Simulation summary

Formula & Symmetry & System & Theory & Heat of mixing [meV atom⁻¹] & Interaction parameter Ω [eV per shared site] & Calculated density [g/cm³] & Excess volume relative to Vegard's law [%] \\
\hline
Mg$_x$Zn$_{1-x}$Te (x = 0.636) & P6$_3$mc & random solid solution & r2SCAN+rVV10 & 14.4 & 0.124 & 4.41 & 0.0 \\
Y$_x$In$_{1-x}$TaO$_4$ (x = 0.5) & P2/c & random solid solution & r2SCAN meta-GGA & 16.8 & 0.403 & 7.74 & 1.7 \\
PbTe$_{1-x}$S$_x$ (x = 0.371) & Fm$\bar{3}$m & random solid solution & r2SCAN+rVV10 & 33.3 & 0.286 & 7.93 & 0.9 \\
AgIn$_x$Al$_{1-x}$O$_2$ (x = 0.233) & R$\bar{3}$m & random solid solution & r2SCAN meta-GGA & 34.4 & 0.770 & 6.59 & -0.1 \\